First-principles data

A (010) slab of orthorhombic AlMnZr (Cmcm, orthorhombic) was studied in r²SCAN, where its workfunction equals 3.91 eV.
trigonal S13Ti7 (P321, trigonal) was studied in r2SCAN+rVV10 (remark: the magnetic order is undecided), where its maximum local magnetic moment equals 0.26 μ_B, its saturation magnetization equals 0.05 T, its magnitude of the spin polarisation of the Fermi-level density of states equals 77 % and its magnetic energy difference ΔE = E_other − EFM (lowest-energy other order) equals -0.5 meV per magnetic atom.
trigonal Mg11Se12Zn (P3m1, trigonal) was studied in the study of doping limits (r2SCAN+rVV10, against HSE06's band edges), where its p-type Fermi level limit above Ev equals 0.45 eV, its depth of the n-type pinning level below the bottom of the conduction band equals 0.76 eV and its minimum of the electron and hole doping limits equals 0.45 eV.
Within r2SCAN+U, LaWO4I (Pc) is found to have an atomic volume of 17.8 Å^3/atom.
Within r²SCAN, monoclinic Mo5P6 (Pm, monoclinic) is found to have a density of 6.67 g/cc, a formation energy ΔEcp relative to the most competing phases of 46 meV atom⁻¹, a cohesive energy Ec of 5.03 eV per atom and a N(EF) of 0.34 per eV per atom.
Bi4Nb10WTcO36 (P-1) was studied in r²SCAN, where its maximum local magnetic moment equals 1.57 μ_B, its saturation magnetization equals 0.00 T and its magnetic energy difference ΔE = E_other − EFM (lowest-energy other order) equals -25 meV per magnetic atom.
Within HSE06, orthorhombic Mo3NaSe3 (Pnma, orthorhombic) is found to have a calculated Eg of 0.00 eV.
NaY11Zr3TcO24 (P1) was studied in r²SCAN, where its calculated Eg equals 1.77 eV.